Simulation summary

* Ga₂Ge₂As (I4₁/amd): r2SCAN, from the Fermi surface average plasma frequency 3.46 eV
* ordered BeSn₀.₅Ge₀.₅P₂ (P222₁): r2SCAN meta-GGA formation enthalpy -0.30 eV atom⁻¹
* BaAg2GeS4 (I-42m): r2SCAN meta-GGA mass density 4.85 g/cm3, formation energy with respect to competing phases -33 meV/atom, cohesive energy 3.87 eV atom⁻¹; vs observed: density 4.93 g/cm³ (tetragonal, calculated from X-ray cell)
* Cu2SiP2 (I-42d): HSE06 hybrid DFT calculated E_g 0.00 eV